Computed values

At the LDA level, trigonal Ge2Ga2Te5 (space group P-3m1) shows a ΔH_f of -0.13 eV atom⁻¹.

According to WC, orthorhombic Mo3C (space group Pnma) (remark: doubtful: it includes the strain energy of another functional's geometry) has a ΔH_f of -0.04 eV atom⁻¹.

According to PBE, Sc3AlN4 (space group Cmmm) has a ΔH_f of -1.88 eV atom⁻¹.

At the PBE level, orthorhombic FeRu (space group Cmmm) shows a ΔH_f of 0.26 eV atom⁻¹.

At the PW91 level, rhombohedral AgLiF2 (space group R-3m) (remark: doubtful: it includes the strain energy of another functional's geometry) shows a ΔH_f of -1.97 eV atom⁻¹.

According to LDA, TaWS4 (space group P-6m2) (remark: doubtful: it includes the strain energy of another functional's geometry) has a ΔH_f of -1.10 eV atom⁻¹.

At the r2SCAN level, trigonal GeBi3SbSe7 (space group P3m1) (remark: doubtful: it includes the strain energy of another functional's geometry) shows a ΔH_f of -0.34 eV atom⁻¹.

According to rev-vdW-DF2, monoclinic SnGe3S4 (space group Pm) has a ΔH_f of -0.44 eV atom⁻¹.